{"formula": "LaAgAu", "sg": "Cmcm", "xc": "DFT (r2SCAN)", "formation energy [eV per atom]": -0.62}